[PBEsol] SnGe3Si2N8 (space group Imm2), +1% biaxial strain in the (001) plane: longest distance from Si to its first shell of neighbours = 1.983 Å, strain normal to the (001) plane = -0.958 %
[PBE] ordered TiSi0.5Ge0.5 (space group Pmmm): longest distance from Si to its first shell of neighbours = 2.922 Å
[PBEsol] ordered Si1.5Ge0.5C (space group Cm), at 3 GPa: longest distance from Si to its first shell of neighbours = 2.437 Å, change in volume = -7.596 %
[PBE] W2MoGe3Si3 (space group Cm), -0.75% biaxial strain in the (001) plane: longest distance from Si to its first shell of neighbours = 2.729 Å, strain normal to the (001) plane = 0.291 %
[PBEsol] Co4HfZrSi4 (space group Cmmm): longest distance from Si to its first shell of neighbours = 2.332 Å
[PBEsol] W2MoSi6 (space group C222): longest distance from Si to its first shell of neighbours = 2.670 Å
[PBE] Co3NiSi8 (space group C2/m), +2% uniaxial strain along [100]: longest distance from Si to its first shell of neighbours = 2.372 Å, mean transverse strain = -0.522 %
[PBEsol] MgSiO3 (space group C2/m), +2% biaxial strain in the (001) plane: longest distance from Si to its first shell of neighbours = 1.631 Å, strain normal to the (001) plane = -1.627 %
[r²SCAN] TiSiN2O (space group P21), +1.5% biaxial strain in the (001) plane: longest distance from Si to its first shell of neighbours = 1.739 Å, strain normal to the (001) plane = -1.437 %
[PBEsol] NbWMoSi6 (space group Fmm2), +1.6% biaxial strain in the (001) plane: longest distance from Si to its first shell of neighbours = 2.696 Å, strain normal to the (001) plane = -0.541 %
[PBE] TiPtSi2 (space group Pmn21), +2% biaxial strain in the (001) plane: longest distance from Si to its first shell of neighbours = 2.695 Å, strain normal to the (001) plane = -1.641 %
[PBEsol] CoNiSi2 (space group Pmn21), -1.5% biaxial strain in the (100) plane: longest distance from Si to its first shell of neighbours = 2.614 Å, strain normal to the (100) plane = 2.756 %